Calculated properties

## Cs2ZnMn2Te4 (#134)
r²SCAN+rVV10 results
computed smallest direct gap: 2.04 eV

## RbLiSb2O6 (#162)
DFT-HSE06 results
computed smallest direct gap: 5.18 eV
crystallographic density Dx: 4.46 g/cc
energy above the convex hull of competing phases: -28 meV atom⁻¹